Calculated properties

Task: estimate the DD-r2SCAN result for Fe replacing Si (Fe_Si) in sinoite (disilicon dinitride oxide) (net spin 5 μB at charge -1 and 4 μB at charge -2) (remark: such values missed their lab check).
Answer: emission FWHM at 0 K for electron capture in charge state -1 0.56 eV and photoluminescence linewidth at 0 K for recombination of a valence-band hole with the defect in charge state -2 0.58 eV

Q: What does HSE06 (partly with r2SCAN force constants) + T-matrix and Boltzmann transport give for C on Zn's site in zinc-blende ZnSe [F-43m] (neutral, 1e20 defects/cm³) (remark: the same calculation in r2SCAN missed its lab check; from a small supercell, whose images affect the defect strongly)?
A: The κ_lat at 300 K with boundary scattering (L = 20 nm) is 3.08 W/m-K, the κ_lat at 300 K with boundary scattering (L = 100 nm) is 4.88 W/m-K and the κ_lat at 300 K with boundary scattering (L = 1000 nm) is 6.66 W/m-K.

Task: estimate the HSE06 on r2SCAN geometries result for an O atom (bonded to 2 Ga and 1 Zn; 2.29 Å from the defect) at an O vacancy holding one H (charge +1; as H on metal; the missing O was bonded to 1 Ga and 3 Zn; nearest metals Zn at 1.7 Å, Zn at 2.0 Å, Ga at 2.1 Å, Zn at 2.9 Å and Ga at 3.4 Å) in amorphous Ga-Zn oxide (Ga:Zn = 1:1) (remark: such values missed their lab check; a learned potential made the glass).
Answer: C_Q(¹⁷O) 4.94 MHz

Q: What does LC-ωPBE-D3(BJ)/SMD//B3LYP-D4 give for SiF3–OSi(OH)2F + H2O (aqueous Si–O cleavage assisted by H3PO4, SiO2 cluster model) (3 further explicit waters, etchant at 1 mol/L, associative path) (remark: this method missed its lab check; rough, as its top isn't a saddle)?
A: The effective activation Gibbs energy at 25 °C (maximum rise above the lowest preceding minimum, reactants and off-path minima included) is 41.4 kJ/mol and the lg(k/s⁻¹) per bond from Eyring theory at 25 °C and c(etchant) = 1 mol/L is 5.5.

Q: What does RPBE ΔSCF on r2SCAN+rVV10 geometries give for a Si atom (in SiH3; bonded to 3 H, and to N of the surface) of the adsorbed product of the step SiH3(NSi2H6) → SiH3* + NSi2H6* on bare TiN(100) (coverage 0.86 per nm²) (remark: not checked against measurements; the program warned about the relaxation's electronic state; the product may have lower forms)?
A: The vacuum-referenced Si 2p3/2 BE shift (adsorbate-free substrate's work function added) from the gas-phase SiH3(NSi2H6) value for Si with bonds to 3 H and N is -2.79 eV.

Task: estimate the PBEsol on HSE06 geometries result for In on Sn's site next to Nb on Sn's site in rutile SnO2 [P42/mnm] (charge +1, spin 1/2, about Cs symmetry, nucleus: Sn with 6 O at 1.99 to 2.16 Å, 2.16 Å from the atom with the most spin).
Answer: ∫(ρ↑ − ρ↓) dV over the atom's Voronoi cell -0.005 electrons

Q: What does r2SCAN on HSE06 geometries give for Al on Mg's site next to a vacancy of Mg in MgO [Fm-3m] (charge 0, spin 1/2, about Cs symmetry, nucleus: O with 5 Mg at 2.14 to 2.22 Å, with the most spin) (remark: HSE06, which gave the structure, may spread the hole too far; its structure isn't quite that of the measured centre; in a test radical the isotropic part was over 25% off the all-electron value)?
A: The ¹⁷O isotropic hyperfine coupling constant is -77.0 MHz and the anisotropic part b of the ¹⁷O hyperfine interaction (A∥ = a_iso + 2b) is -91.1 MHz.

Q: What does r²SCAN give for an In atom (bonded to 5 O and 1 H; to 6 O without the defect; 2.31 Å from the defect) at an O vacancy holding one H (charge +1; as H on metal; the missing O was bonded to 2 In and 2 Ga; nearest metals Ga at 1.9 Å, In at 2.3 Å, Ga at 2.5 Å, In at 2.8 Å and Ga at 3.6 Å) in amorphous phase of In-Ga-Zn-O with 2:3:1 cation stoichiometry (remark: not checked against measurements; a learned potential made the glass; without the cell's charged background, about 0.2 eV higher per unit of positive charge; with the core hole its sign may differ)?
A: The initial-state contribution to the In 1s binding energy shift from the average over In atoms in the defect-free film is 0.45 eV and the In 1s BE shift (initial state only, same atom, defective minus pristine) is 0.55 eV.

Q: What does DD-PBE0 on HSE06 geometries give for the O-C pair (O_C–C_Si) in 3C-silicon carbide [F-43m] (3C polytype, charge +1, spin 1/2, about C3v symmetry, nucleus: O with 3 Si at 1.84 Å, part of the defect, 2.77 Å from the atom with the most spin)?
A: The ¹⁷O isotropic hyperfine coupling constant is -47.4 MHz, the anisotropic part b of the ¹⁷O hyperfine interaction (A∥ = a_iso + 2b) is -0.73 MHz, the eQV_zz/h at the ¹⁷O nucleus is 6.67 MHz and the ∫(ρ↑ − ρ↓) dV over the atom's Voronoi cell is 0.015 electrons.

Task: estimate the RPBE//rev-vdW-DF2 result for SiH3SiH2 on EtCp-precovered (1.9 nm⁻²) Co/Si-terminated CoSi(100) (1.56 nm² cell) (remark: the same calculation in rev-vdW-DF2 missed its lab check on clean surfaces; the clean surface's cell may differ in width).
Answer: adsorption energy penalty vs. the clean surface (positive = weaker binding) 0.27 eV

Task: estimate the transition-state theory on HSE06-D3(BJ)//r2SCAN+rVV10 result for the reaction Zn(C2H5)2(g) + H* → ZnC2H5* + C2H6(g) (exchange with a surface group; the molecule's C atom bonds to the surface group's H atom, and the rest of the molecule stays on the surface) at a surface P atom on (2 × 2) reconstruction of H-covered In0.5Ga0.5P(001) (one H on each dimer, 1.28 nm² cell) (remark: not checked against measurements; one random arrangement of the alloy).
Answer: log10 of the barrier-crossing rate in s⁻¹ per vacant site from the gas phase at 400 °C and 1 Torr 2.2, log10 of the barrier-crossing rate in s⁻¹ per vacant site from the gas phase at 550 °C and 1 Torr 2.1, log10 of the barrier-crossing rate in s⁻¹ per vacant site from the gas phase at 700 °C and 1 Torr 2.1, log10 of the rate constant (s⁻¹) for reaction from the adsorbed state at 400 °C 7.4, log10 of the rate constant (s⁻¹) for reaction from the adsorbed state at 550 °C 8.3 and log10 of the rate constant (s⁻¹) for reaction from the adsorbed state at 700 °C 9.0

Task: estimate the transition-state theory on HSE06-D3(BJ)//r2SCAN+rVV10 result for the reaction OH* + H* → H2O(g) (recombinative desorption) at two neighbouring top atoms (Al-OH and Al-H) on H-passivated AlN(0001), except at the reaction site (H on three top atoms in four, 1.00 nm² cell) (remark: r2SCAN+rVV10 missed its lab check on barriers; a higher saddle may lie on the way; the products lie above the transition state).
Answer: log10 k (k in s⁻¹) at 1100 °C 4.7, log10 k (k in s⁻¹) at 1350 °C 5.9 and log10 k (k in s⁻¹) at 1600 °C 6.9

Q: What does r²SCAN give for the P-Mn pair (P_N–Mn_Ga) in GaN (gallium nitride) (charge +2, C3v symmetry, local vibrational mode: the highest of 2, mainly a stretch of Mn-P, in a phonon gap) (remark: its lab check passed, but had no case like this)?
A: The ω_harm is 461 cm⁻¹.

Q: What does transition-state theory on r2SCAN+rVV10 give for the reaction O-H* + AlEt3 → O-AlEt2* + C2H6 (first ligand exchange) on hydroxylated m-ZrO2(-111) surface with 4.5 nm⁻² of bridging OH (1.33 nm² cell) (remark: this method missed its lab check on barriers)?
A: The log10 of the rate constant (s⁻¹) for reaction from the adsorbed state at 100 °C is 6.1, the log10 of the rate constant (s⁻¹) for reaction from the adsorbed state at 200 °C is 7.4, the log10 of the rate constant (s⁻¹) for reaction from the adsorbed state at 300 °C is 8.2 and the log10 of the rate constant (s⁻¹) for reaction from the adsorbed state at 400 °C is 8.8.

Q: What does rev-vdW-DF2 give for Ru(Me-amd)2(CO)2 adsorbed on Ru(10-15) precovered with 5.9 NH per nm² (1.69 nm² cell, Me-amd: N,N'-dimethylacetamidinate) (remark: the layer rearranges into a higher form than its reference, and a lower one may exist; the search may have missed a lower arrangement of the layer)?
A: The total net Bader charge summed over the adsorbate atoms is -1.31 e, the work-function difference between the surface with and without the adsorbate is -0.25 eV and the harmonic ν_max of the adsorbate is 3057 cm⁻¹.

Task: estimate the binary-encounter-Bethe (BEB) theory on G0W0 levels//ωB97X-D3(BJ) result for gaseous Sn(iPr)(NMe2)3 (name: tris(dimethylamido)(isopropyl)tin) (remark: not checked against measurements).
Answer: peak position of the electron-impact ionization cross section 71 eV